Simulation summary

Crystal & Space group & Case & Theory & Remark & Surface energy [J/m2] \\
\hline
aluminum silicide (Al$_5$Si) & P$\bar{6}$2m, hexagonal & (10$\bar{1}$0) facet, 8.4 Å thick film & HSE06 & doubtful: it includes the strain energy of another functional's geometry & 1.0 \\
Ga2Al & P4/mmm & (001) surface, 6.1 Å film & r²SCAN+D3(BJ) & - & 0.8 \\
nickel tin arsenide (Ni$_2$SnAs) & Pmmn, orthorhombic & (001) facet, 13.0 Å thick film & PBEsol & - & 1.2 \\
MoSi2-type AlAu$_2$ & I4/mmm, tetragonal & (101) facet, 9.3 Å thick film & r²SCAN+SOC & - & 1.2 \\